Computed values

Si5C5H2 in P3m1, #156, gap: HSE06, wavelength: 589, thickness: 500 | an independent-particle absorption spectrum (r²SCAN, shifted to HSE06's gap) | theoretical absorption onset relative to the band gap: 2.49 eV | RI at 589 nm: 2.37 | birefringence at 589 nm: 0.033
LiSr4BiTe3 in Pbcm, #57, gap: HSE06, wavelength: 589, thickness: 500 | an independent-particle absorption spectrum (r²SCAN, shifted to HSE06's gap) | theoretical absorption onset relative to the band gap: 0.39 eV | RI at 589 nm: 2.92 | birefringence at 589 nm: 0.028
Y4HfNb2O12 in C2/m, gap: HSE06, wavelength: 589, thickness: 500 | an independent-particle absorption spectrum (r²SCAN, shifted to HSE06's gap) | theoretical absorption onset relative to the band gap: 1.37 eV | RI at 589 nm: 2.19 | birefringence at 589 nm: 0.281
Mg5Cd3Hf4O16 in C2, #5, gap: HSE06, wavelength: 589, thickness: 500 | an independent-particle absorption spectrum (r²SCAN+rVV10, shifted to HSE06's gap) | theoretical absorption onset relative to the band gap: 0.03 eV | RI at 589 nm: 1.92 | birefringence at 589 nm: 0.009
Cs3VMo2(SO4)6 in P-3, gap: HSE06, wavelength: 589, thickness: 500 | an independent-particle absorption spectrum (r²SCAN+U, shifted to HSE06's gap) | theoretical absorption onset relative to the band gap: 0.62 eV | RI at 589 nm: 1.70 | birefringence at 589 nm: 0.005
Ni19FeO20 in C2/c, gap: HSE06, wavelength: 589, thickness: 500 | an independent-particle absorption spectrum (r²SCAN+U, shifted to HSE06's gap) | theoretical absorption onset relative to the band gap: 1.46 eV | RI at 589 nm: 2.33 | birefringence at 589 nm: 0.003
AlSbO4 in Pna21, #33, gap: G0W0, wavelength: 589, thickness: 500 | an independent-particle absorption spectrum (r²SCAN+rVV10, shifted to G0W0's gap) | theoretical absorption onset relative to the band gap: 0.10 eV | RI at 589 nm: 1.86 | birefringence at 589 nm: 0.056
Sn3V4O16 in C2/m, #12, gap: HSE06, wavelength: 589, thickness: 500 | an independent-particle absorption spectrum (r²SCAN, shifted to HSE06's gap) | theoretical absorption onset relative to the band gap: 0.20 eV | RI at 589 nm: 2.05 | birefringence at 589 nm: 0.078
Cu2SiSe3 in Cmc21, #36, gap: HSE06, wavelength: 589, thickness: 500 | an independent-particle absorption spectrum (r²SCAN+rVV10, shifted to HSE06's gap) | theoretical absorption onset relative to the band gap: 0.09 eV | RI at 589 nm: 3.42 | birefringence at 589 nm: 0.314
HgC12F23 in P-1, #2, gap: HSE06, wavelength: 589, thickness: 500 | an independent-particle absorption spectrum (r²SCAN, shifted to HSE06's gap) | theoretical absorption onset relative to the band gap: 0.04 eV | RI at 589 nm: 1.52 | birefringence at 589 nm: 0.206
Tl2Ba5Mn5(SO4)12 in P2, #3, gap: own, wavelength: 589, thickness: 500 | r²SCAN+U | theoretical absorption onset relative to the band gap: 1.23 eV | theoretical Kane energy parameter of the lowest vertical band-to-band transition: 0.00 eV | RI at 589 nm: 1.74 | birefringence at 589 nm: 0.035
Ga32As8P23N in P-42m, #111, gap: HSE06, wavelength: 589, thickness: 500 | an independent-particle absorption spectrum (r²SCAN, shifted to HSE06's gap) | theoretical absorption onset relative to the band gap: 0.27 eV | RI at 589 nm: 3.33 | birefringence at 589 nm: 0.002
SnO(SO4) in Pnma, #62, gap: HSE06, wavelength: 589, thickness: 500 | an independent-particle absorption spectrum (r²SCAN, shifted to HSE06's gap) | theoretical absorption onset relative to the band gap: 0.52 eV | RI at 589 nm: 1.70 | birefringence at 589 nm: 0.039
Hg2Ta2O7 in Fd-3m, #227, gap: HSE06, wavelength: 589, thickness: 500 | an independent-particle absorption spectrum (r²SCAN, shifted to HSE06's gap) | theoretical absorption onset relative to the band gap: 0.62 eV | RI at 589 nm: 2.44 | birefringence at 589 nm: 0.000
Li3Ca2PN4 in P21, #4, gap: HSE06, wavelength: 589, thickness: 500 | an independent-particle absorption spectrum (r²SCAN, shifted to HSE06's gap) | theoretical absorption onset relative to the band gap: 0.07 eV | RI at 589 nm: 2.15 | birefringence at 589 nm: 0.084
Cs8Mg32Sb3As21 in P4/mmm, #123, gap: HSE06, wavelength: 589, thickness: 500 | an independent-particle absorption spectrum (r²SCAN, shifted to HSE06's gap) | theoretical absorption onset relative to the band gap: 0.44 eV | RI at 589 nm: 2.97 | birefringence at 589 nm: 0.053